Within DFT-r2SCAN, Ga1 N1 O1 Zn1 [Pmc2<sub>1</sub>, #26] is found to have a m<sub>e</sub>* (DOS) of 0.17 m₀, a CB effective density of states at 300 K of 1.8e+18 cm⁻³, an energy offset of the second conduction band from the first of 2.69 eV, an effective mass of holes of 1.0 m₀, a valence-band density-of-states effective mass of 3.2 m₀ and an effective valence band density of states (300 K) of 1.4e+20 cm⁻³. Within r²SCAN shifted to the HSE06 gap, Ge1 H1 O5 P1 [P2<sub>1</sub>/c, #14] is found to have a photon energy at which the direct absorption coefficient reaches 1 μm⁻¹ of 6.51 eV, a theoretical absorption onset energy minus bandgap of 0.87 eV, a photon energy at which the direct absorption coefficient reaches 10 μm⁻¹ of 7.37 eV, an absorption coefficient at 589 nm from direct transitions of 0.00 per μm and an ideal solar cell efficiency for a 0.5 μm thick absorber with direct absorption only of 0.0 %. Within DFT-r2SCAN, Y4Cu2S [C2/m] is found to have a modulus of the sulfur nuclear quadrupole coupling e²Qq/h of 1.36 MHz and a highest S NQR frequency of 0.688 MHz. Within DFT-r2SCAN, C1 La2 Mg1 Sb1 [P4/mmm, #123] is found to have a distance between the nearest magnesium and carbon atoms of 2.20 Å, a distance between the nearest lanthanum and carbon atoms of 2.66 Å and a distance between the nearest lanthanum and antimony atoms of 3.45 Å. Cu1 Ir6 Rh5 [Immm, #71] was studied in DFT-r2SCAN, where its reflectivity for light of wavelength 450 nm equals 76 %, its reflectivity for light of wavelength 550 nm equals 78 %, its reflectivity for light of wavelength 633 nm equals 79 % and its reflectivity for light of wavelength 650 nm equals 80 %. Within DFT-r2SCAN, In3 N3 Ti2 Zr4 [C2/c, #15] is found to have an average Bader volume per Zr atom of 14.6 Å³, an average Bader volume per Ti atom of 11.1 Å³, an average Bader volume per In atom of 26.4 Å³ and an average Bader volume per N atom of 12.4 Å³. Within DFT-r2SCAN, Cu1 F8 Na5 [Cmmm, #65] is found to have a VB1–VB2 splitting in the spin channel of the VBM of 0.20 eV and an energy offset to the valence-band maximum of the other spin channel of 0.25 eV. Within DFT-r2SCAN, K3CaHg2F9 [P-3m1] is found to have a cell volume per atom of 18 A^3/atom.